* Cs3K2NpO6 (C2/m): r2SCAN shifted to the HSE06 gap refractive index n_a at 589 nm 1.88, refractive index along the b axis at 589 nm 1.88, index of refraction at 589 nm for light polarized perpendicular to the ab-plane 1.91
* CeTi2O6 (#15): r2SCAN shifted to the HSE06 gap n(589 nm) at 48° from the a axis 2.44, refractive index along the b axis at 589 nm 2.51, 589 nm refractive index for polarization 23° off the c-axis 2.62
* barium indate (#12): r2SCAN shifted to the HSE06 gap 589 nm refractive index for polarization 36° off the c-axis 1.97, refractive index along the b axis at 589 nm 2.01, n(589 nm) at 17° from the a axis 2.06
* Ag2V3PoS6 (P-62m): r2SCAN shifted to the HSE06 gap n(E ⊥ c) at 589 nm 3.74, refractive index at 589 nm for light polarized along c 4.91
* C6H11Cl5OZr (#2): r2SCAN+rVV10 shifted to the HSE06 gap n(589 nm) at 46° from the a axis 1.72, 589 nm refractive index for polarization 27° off the c-axis 1.76, refractive index at 589 nm in a direction 41° from the b axis 1.80
* TlSn2SbO8 (#65): r2SCAN shifted to the HSE06 gap refractive index n_a at 589 nm 2.06, refractive index along the b axis at 589 nm 2.14, refractive index at 589 nm for light polarized along c 2.14
* CsLuNiO3 (Cmcm): r2SCAN+U shifted to the HSE06 gap refractive index n_a at 589 nm 1.93, refractive index along the b axis at 589 nm 1.85, refractive index at 589 nm for light polarized along c 1.96
* Na4ScPu3Se8 (#166): r2SCAN+rVV10 shifted to the HSE06 gap n(E ⊥ c) at 589 nm 3.18, refractive index at 589 nm for light polarized along c 2.42
* Na2CaPuSe4 (#10): r2SCAN+rVV10 shifted to the HSE06 gap 589 nm refractive index for polarization 47° off the c-axis 2.43, refractive index along the b axis at 589 nm 2.96, n(589 nm) at 28° from the a axis 3.46
* In2TaCl6 (#139): r2SCAN+rVV10 shifted to the HSE06 gap n(E ⊥ c) at 589 nm 2.18, refractive index at 589 nm for light polarized along c 2.25
* C8H12O4 (P-1): r2SCAN+rVV10 shifted to the HSE06 gap 589 nm refractive index for polarization 37° off the c-axis 1.55, n(589 nm) at 37° from the a axis 1.59, refractive index at 589 nm in a direction 48° from the b axis 1.65
* Cs2LiPuBr6 (#164): r2SCAN+rVV10 shifted to the HSE06 gap n(E ⊥ c) at 589 nm 1.73, refractive index at 589 nm for light polarized along c 1.76